Simulation summary

With MEAM (force field), we obtain for MnNi5 in Cmmm a shear modulus (Hill average) of 78.49 GPa, a Young's modulus (Hill average) of 205.7 GPa, a Poisson's ratio (Hill average) of 0.310, a longitudinal speed of sound in a polycrystal of 5.752 km/s, a transverse speed of sound in a polycrystal of 3.015 km/s and an elastic Debye temperature of 449.2 K.